Computed values

MnNi3Ga, (110) film, about 8 Å thick (on the ordered crystal's own axes), with Pd for the outermost Ni by HSE06 → total magnetic moment per atom 1.11 μB per atom
trigonal V2PdAgS4(11-20) in P-3m1, no. 164, 7.8 Å thick film by r²SCAN+rVV10 → total magnetic moment per atom 0.40 μB per atom
trigonal CoPd4Ni3(11-20) in P3m1, no. 156, 6.6 Å thick film by r2SCAN → total magnetic moment per atom 0.73 μB per atom
Ta2RuCo3Ni2 in Cmmm by r2SCAN → total magnetic moment per atom 0.33 μB per atom
orthorhombic iron monoaluminide (FeAl) in Imma, no. 74, (001) slab, 8.2 Å thick film by HSE06 (remark: doubtful: the cells may be in different spin or electronic states, so their differences needn't come from the stated change) → total magnetic moment per atom 1.35 μB per atom
orthorhombic CoNi3Al3(100) in Imm2, no. 44, 4.0 Å thick film by HSE06 (remark: doubtful: the cells may be in different spin or electronic states, so their differences needn't come from the stated change) → total magnetic moment per atom 0.44 μB per atom
tetragonal GdPtSi(100) in I4_1md, no. 109, 8.2 Å thick film by PBEsol → total magnetic moment per atom 2.37 μB per atom
W2MoVO8 in Cmm2, (010) surface, 10.2 Å film by r2SCAN → total magnetic moment per atom 0.08 μB per atom
tetragonal ScCr2Ga4 in I4/mmm, no. 139 by HSEsol → total magnetic moment per atom 0.82 μB per atom
Co2PdAu5Ni6 in C2 by HSE06 → total magnetic moment per atom 0.71 μB per atom
Gd3YSc4O12 in Pm by r2SCAN → total magnetic moment per atom 1.05 μB per atom
orthorhombic Y2Co2Ga(100) in Cmmm, no. 65, 7.4 Å thick film by GAM → total magnetic moment per atom 0.35 μB per atom
triclinic Fe3PdPtNi2 in P-1, no. 2 by LDA → total magnetic moment per atom 1.43 μB per atom
orthorhombic Fe5Si in Cmmm, no. 65 by PBEsol → total magnetic moment per atom 1.45 μB per atom
FeCo6Ni2, slab cut parallel to the (001) plane, ~10 Å thick, indexed on the ordered crystal's axes by PBEsol → total magnetic moment per atom 1.55 μB per atom
MoRh2Co in Amm2 by PBEsol → total magnetic moment per atom 0.16 μB per atom